Simulation summary

amorphous ternary oxide containing indium and gallium in a mole ratio of 2 to 1, In atom (bonded to 5 O; 3.71 Å from the defect) at interstitial H (charge -1; as a hydroxyl; nearest metals In at 2.8 Å, In at 2.9 Å, Ga at 2.9 Å, In at 3.0 Å and In at 3.1 Å) / HSE06 on r2SCAN geometries (remark: such values missed their lab check, which had only other elements; a learned potential made the glass; metals trap two of the electrons, and in HSE06 such forms are almost never as stable as charge +1; includes a lasting rearrangement of the glass) / nuclear quadrupole interaction constant C_Q(¹¹⁵In) 198 MHz
amorphous ternary oxide containing indium and zinc in a mole ratio of 5 to 1, In atom (bonded to 6 O; 2.55 Å from the defect) at interstitial H (charge +1; as a hydroxyl; nearest metals In at 2.4 Å, In at 2.6 Å, Zn at 2.8 Å, In at 2.8 Å and In at 2.8 Å) / r2SCAN (remark: such values missed their lab check, which had only other elements; a learned potential made the glass; the sign means little, as η is near 1) / nuclear quadrupole interaction constant C_Q(¹¹⁵In) -300 MHz / asymmetry parameter η of the electric field gradient tensor 0.92